First-principles data

Q: What does r2SCAN+U give for CaNiRhO4 (C2/c, monoclinic)?
A: The mean Bader basin volume (Ca) is 11.5 Å³, the mean Bader basin volume (Ni) is 9.3 Å³, the mean Bader basin volume (Rh) is 11.4 Å³ and the mean Bader basin volume (O) is 12.0 Å³.

Task: estimate the r2SCAN+rVV10 result for Y4GeTe2Se (P2/m, monoclinic).
Answer: mean Bader basin volume (Y) 16.6 Å³, mean Bader basin volume (Ge) 35.0 Å³, mean Bader basin volume (Te) 40.1 Å³ and mean Bader basin volume (Se) 32.6 Å³

Task: estimate the r2SCAN+rVV10 result for Mg(H2PO2)2·6H2O (P4_2/nmc, tetragonal).
Answer: mean Bader basin volume (Mg) 4.5 Å³, mean Bader basin volume (H) 3.8 Å³, mean Bader basin volume (P) 4.9 Å³ and mean Bader basin volume (O) 18.0 Å³

Task: estimate the DFT-r2SCAN result for Rb4(O2)3 (Fdd2, orthorhombic).
Answer: mean Bader basin volume (Rb) 25.8 Å³ and mean Bader basin volume (O) 16.1 Å³

Task: estimate the DFT-r2SCAN result for ZrNi5B2 (Immm, orthorhombic).
Answer: mean Bader basin volume (Zr) 12.6 Å³, mean Bader basin volume (Ni) 10.8 Å³ and mean Bader basin volume (B) 8.3 Å³

Task: estimate the r2SCAN+rVV10 result for NaSr2AcTe4 (P2/m, monoclinic).
Answer: mean Bader basin volume (Na) 10.6 Å³, mean Bader basin volume (Sr) 20.6 Å³, mean Bader basin volume (Ac) 27.4 Å³ and mean Bader basin volume (Te) 53.6 Å³

Task: estimate the r2SCAN+rVV10 result for Ag2AlSnTe4 (I-4, tetragonal).
Answer: mean Bader basin volume (Ag) 25.5 Å³, mean Bader basin volume (Al) 8.8 Å³, mean Bader basin volume (Sn) 29.9 Å³ and mean Bader basin volume (Te) 43.3 Å³

Task: estimate the DFT-r2SCAN result for Eu2ScSbO6 (Fm-3m, cubic).
Answer: mean Bader basin volume (Eu) 18.0 Å³, mean Bader basin volume (Sc) 7.9 Å³, mean Bader basin volume (Sb) 8.3 Å³ and mean Bader basin volume (O) 13.1 Å³